| Crystal | Method | Se-C bond length to the leaving ligand in the reactant [angstrom] | Cumulative Wiberg-Mayer bond order of the leaving ligand to the remaining fragment | Compliance-based force constant of the bond that breaks [N/m] | Atoms-in-molecules (AIM) charge on the leaving ligand in the reactant [e] | Electronic bond dissociation energy without fragment relaxation [kJ mol⁻¹] |
|---|---|---|---|---|---|---|
| gas-phase reaction Se(vinyl)Cl → SeCl + vinyl | PBE0-D3(BJ) | 1.883 | 1.05 | 280 | -0.14 | 331 |
| gas-phase reaction SeH(iPr) → SeH + iPr | PBE0-D3(BJ) | 1.971 | 0.97 | 226 | -0.01 | 301 |